First-principles data

With DFT (r2SCAN), we obtain for a free-standing (111) nanofilm (thickness 1.13 nm) of PtAl [P2₁3] (thickness: 16 atomic layers, surfaces: nonequivalent, top termination: Pt, cut 0.87 Å above the next Al layer) a density of states at the Fermi level of 0.243 states/(eV atom).
Calculations on a step kink (step edge ∥ [1-10]) on the (110) surface of copper [Fm-3m] (from the unreconstructed (15 17 -3) vicinal surface, kink spacing 7.6 Å, terrace width 9.5 Å) with LDA on rescaled PBEsol geometries (remark: the same calculation in r2SCAN+rVV10 missed its lab check; not converged with the slab's thickness or the k-mesh) yield a kink formation energy of 178 meV, a mean distance between thermal kinks (estimated at 25 °C for independent kinks) of 130 nm, a mean distance between thermal kinks (estimated at 200 °C for independent kinks) of 10 nm and a mean distance between thermal kinks (estimated at 400 °C for independent kinks) of 3.0 nm.
Calculations on defect complex of an oxygen vacancy and an added nitrogen atom near the a-HfO₂/a-InGaZn₄O₇ heterointerface (d_int = 6.7 Å (in a-InGaZn₄O₇, from interface #1)) with hybrid DFT (HSE06) (remark: one site in one model) yield a net spin moment (charge state +2) of 1 μB, a length of the N atom's shortest bond, to O (charge state +2) of 1.364 Å, an intrinsic atomic orbital (IAO) charge of the N atom (charge state +2) of -0.35 e and a largest Hirshfeld spin of one atom, on N (charge state +2) of 0.60 μB.
Calculations on the reaction MoOCl4(g) + 5/3 Si3H8(g) → MoSi2(s) + 2 SiCl2(g) + SiO(g) + 20/3 H2(g) with optB88-vdW//rev-vdW-DF2 (remark: this method missed its lab check, putting depositions too far uphill) yield an electronic reaction energy of 0.18 eV, a reaction free energy with each gas at 1 bar (200 °C) of -4.05 eV, a reaction free energy with each gas at 1 bar (300 °C) of -4.84 eV and a reaction free energy with each gas at 1 bar (400 °C) of -5.63 eV.
Calculations on the gas-phase reaction Hf(CH3)2Cp2 + SiCl(OSiH3)3 → Hf(CH3)Cp2Cl + Si(CH3)(OSiH3)3 (second reactant: a molecular model of a chloride; surface modeled: silica) with transition-state theory with Eckart tunneling on ωB97M-V//ωB97X-D3(BJ) (remark: not checked against measurements; part of the path wasn't followed, so the barrier may be higher) yield a log10 of the reaction probability per collision (100 °C, high-pressure limit) of -24.7, a log10 of the reaction probability per collision (200 °C, high-pressure limit) of -21.3, a log10 of the reaction probability per collision (300 °C, high-pressure limit) of -19.1 and a log10 of the reaction probability per collision (400 °C, high-pressure limit) of -17.6.
Calculations on Se_{O} in ferroelectric orthorhombic zirconium dioxide (4a site, nearest neighbours 3 Zr + 1 O, d_avg = 2.23 Å) with DD-RSH-CAM (remark: this charge state isn't settled) yield a distance from the Se atom to its nearest neighbour, Zr (charge -2) of 2.49 Å, a displacement of the Se atom from the lattice site (charge -2) of 0.45 Å, a distance from the Se atom to its nearest neighbour, Zr (charge -3) of 2.50 Å, a displacement of the Se atom from the lattice site (charge -3) of 0.42 Å, a distance from the Se atom to its nearest neighbour, Zr (charge -4) of 2.48 Å and a displacement of the Se atom from the lattice site (charge -4) of 0.46 Å.
Calculations on an N atom (in C6H14N; bonded to 2 C, and to Ru of the surface) of the adsorbed product of the step SiH3(NiPr2) → SiH3* + NiPr2* on pristine ruthenium (0001) substrate (surface coverage 0.99 nm⁻²) with PBEsol ΔSCF on r2SCAN+rVV10 geometries (remark: not checked against measurements; the product may have lower forms) yield a core-level N 1s binding-energy shift (relative to N bonded to 2 C and Si in gaseous SiH3(NiPr2), after adding the adsorbate-free surface's work function) of -1.22 eV.
With a collision-limit estimate on PBE0-D3(BJ), we obtain for the gas-phase reaction Sc(OMe)3 → Sc(OMe)2 + OMe (remark: not checked against measurements) a log10 of an upper bound on the high-pressure rate constant in s⁻¹ (200 °C) of -31.8, a log10 of an upper bound on the high-pressure rate constant in s⁻¹ (300 °C) of -23.1 and a log10 of an upper bound on the high-pressure rate constant in s⁻¹ (400 °C) of -17.0.
Calculations on the reaction Si-N + H2O → Si-OH + H-N of one molecule with one Si-N bond in amorphous SiCN:H dielectric whose H atomic fraction is 21% (represented by Si₄₆N₃₂C₂₆H₂₈) (at one 1.84 Å bond picked for a low transition state, with the attacked Si bonded to 1 N and 3 C, and the leaving N to 3 Si at angles of 84° and 132° to the bond, before the molecule comes) with r2SCAN+rVV10 (remark: the glass is a bond-switching model) yield a Bader charge of the attacked Si of 2.76 e and a Bader charge of the leaving N of -2.22 e.
With scalar-relativistic CCSD(T), we obtain for an isolated pair of neutral F and Ga atoms (lowest electronic state found, classical scattering by the repulsive part of the potential, by centre-of-mass energy) (remark: not checked against measurements) a momentum-transfer cross section (at 100 eV) of 2.50 Å², a momentum-transfer cross section (at 300 eV) of 1.46 Å², a momentum-transfer cross section (at 1000 eV) of 0.688 Å² and a momentum-transfer cross section (at 3000 eV) of 0.314 Å².
Calculations on a surface O atom (bonded to 3 Al; accepting an H bond from O; 2.9 Å below the adsorbate-free surface's top heavy atom) beside intact adsorbed pyrrole on Al₂O₃ (amorphous, 7.2 surface OH per nm²) (surface coverage 0.90 nm⁻²) with r2SCAN on r2SCAN+rVV10 geometries (remark: one small patch, and a learned potential made the glass; the surface is metastable, as it has a lower form; a bond of the surface opens) yield a Bader charge of O (ground state) of -1.62 e and a Bader charge of O (with the core hole, counting its charge) of -0.93 e.
Calculations on the reaction OH(surface) + HCl(g) → Cl(surface) + H2O(g) on α-cristobalite SiO2(101) with 4.9 single silanols per nm², after replacing 3.7 OH per nm² by Cl (1.63 nm² cell) with RPBE//r2SCAN+rVV10 (remark: not checked against measurements) yield a mean reaction energy (from zero up to this coverage) of 0.15 eV and a mean reaction energy (from 2.5 per nm² up to this coverage) of 0.18 eV.
Calculations on Cu on W's site in amorphous W2N (mean over sites) with RPBE on r2SCAN geometries (remark: not checked against measurements; a learned potential made the glass; only 2 sites gave a value; sites were chosen for an easy hop of the host's atom) yield a barrier to hop into a neighbouring W vacancy of 0.31 eV and an activation energy of the vacancy hop relative to W's own (barrier difference less binding) of -0.89 eV.
With DFT (r2SCAN), we obtain for a Si vacancy with added H near the interface of SiO2 on the polar faces of 4H-SiC (depth 3.2 Å in the 4H-SiC, SiO₂ on Si-face (0001), interface 1) (remark: one site in one model; the defect moves or rebonds away from this site; a broken-symmetry spin state; not checked against measurements) a binding energy (positive if bound) relative to a free H atom (charge 0 before and after) of 4.31 eV.
With B2GP-PLYP-D3(BJ)//ωB97X-D3(BJ), we obtain for the gas-phase dissociative ionization e⁻ + WO3 → WO2 + O⁺ + 2 e⁻ (remark: not checked against measurements) a thermochemical threshold energy at 0 K of 19.99 eV.
Calculations on the reaction Mo(CO)6 → MoC6O6(NH2)* (in which the surface's Si-N bond parts, with what it took from the surface in brackets) at a full inhibitor layer of HCOOH (bound by HCOOH + NH2* → CHO2* + NH3; 4.3 per nm²) on amorphous Si3N4 with 4.3 NH2 and 4.3 NH per nm² (1.16 nm² cell) with r2SCAN+rVV10 (remark: one patch of a glass that a learned potential made; the slab has a lower form) yield a reacting O-Si distance at the transition state of 2.12 Å, a reacting C-N distance at the transition state of 1.47 Å and a reacting Si-N distance at the transition state of 1.93 Å.
Calculations on the reaction O-H* + MoCl5 → O-MoCl4* + HCl at a full inhibitor layer of acetic acid (bound by AcOH + OH* → C2H3O2* + H2O; 3.9 per nm²), less one molecule per cell, on amorphous Ta2O5 with 4.7 OH per nm² (1.27 nm² cell, gas at 10 Pa) with transition-state theory on HSE06-D3(BJ)//r2SCAN+rVV10 (remark: not checked against measurements; one patch of a glass that a learned potential made; the slab has a lower form; with estimated vibrations) yield a Arrhenius activation energy of the reaction from the adsorbed state (400 °C) of 0.95 eV, a log10 of the rate constant of the reaction from the adsorbed state in s⁻¹ (400 °C) of 6.1, a log10 of the reverse rate constant in s⁻¹ (400 °C) of 5.4 and a log10 of the reaction probability per collision (400 °C) of 0.0.
Calculations on bis(ethylbenzene)molybdenum adsorbed on a full inhibitor layer of bis(dimethylamino)dimethylsilane (bound by SiMe2(NMe2)2 → SiC4H12N* + C2H6N*; 1.3 per nm²), less one molecule per cell, on bare W(110) (1.48 nm² cell, gas at 10 Pa) with transition-state theory on r2SCAN+rVV10 (remark: not checked against measurements; a structure isn't fully relaxed; crowded by its periodic images; with estimated vibrations) yield a log10 of the equilibrium fractional coverage by the intact molecule, ignoring reactions (250 °C) of 0.0.
With ωB97M-V/SMD//B3LYP-D4 with no outer waters, we obtain for [Ta(H₃SiO₄)₂(OH)₃(H₂O)](aq) (distorted octahedral, singlet, ligand bound by 2 O, protonated at O ×6; ligand, in any protonation state: silicate) an intrinsic atomic orbital charge on Ta of 2.01 e, a mean intrinsic atomic orbital charge per H3SiO4 ligand of -0.49 e, a mean intrinsic atomic orbital charge per hydroxide ligand of -0.39 e, an intrinsic atomic orbital charge on the water ligand of 0.14 e and an intrinsic atomic orbital charge on the most positive H of 0.435 e.
With harmonic transition-state theory on RPBE//rev-vdW-DF2, we obtain for the reaction Mo(CO)6* + O* → Mo(CO)5* + CO2* on Mo(111) a log10 of the backward rate constant in s⁻¹ (300 °C, per site at unit coverages) of -0.6.
With r2SCAN+rVV10, we obtain for the reaction Be (adatom) + Ga (top layer) → Be (top layer) + Ga (adatom) (an adatom's exchange into the top layer) on bare GaSb(110) surface (slab model with a 1.58 nm² lateral cell) a zero-point correction to the activation barrier of -0.01 eV and a zero-point correction to the reaction energy of 0.00 eV.
With DFT (r2SCAN), we obtain for a Zn atom (bonded to 4 O; 2.97 Å from the defect) at interstitial H (charge -1; as H on metal; nearest metals Ga at 1.6 Å, Zn at 2.6 Å, Zn at 2.9 Å, Zn at 3.0 Å and Zn at 3.0 Å) in a-In–Ga–Zn–O with cation ratio In:Ga:Zn = 1:1:4 (remark: not checked against measurements; a learned potential made the glass; usually not the lowest form at this charge; without the cell's charged background, about 0.2 eV higher per unit of positive charge; with the core hole its sign may differ) an initial-state Zn 1s binding-energy shift (relative to its element's mean in the defect-free film) of 0.40 eV and an initial-state Zn 1s binding-energy shift (relative to the same atom without the defect) of -0.08 eV.
Calculations on the gas-phase dissociative ionization e⁻ + TiEtCl3 → TiCl3⁺ + C2H5 + 2 e⁻ with r2SCAN-D4//ωB97X-D3(BJ) (remark: not checked against measurements) yield a thermochemical threshold energy at 0 K of 10.83 eV.
With DFT (PBEsol), we obtain for Ni2VAl [Fm-3m] (remark: not checked against measurements; the lattice has imaginary phonons at 295 K in one or more functionals) a ballistic conductance per area (across the (001) plane) of 0.707 ×10¹⁵ S/m², a ballistic conductance per area (across the (110) plane) of 0.735 ×10¹⁵ S/m², a ballistic conductance per area (across the (111) plane) of 0.756 ×10¹⁵ S/m² and a ballistic conductance per area (mean over all planes) of 0.736 ×10¹⁵ S/m².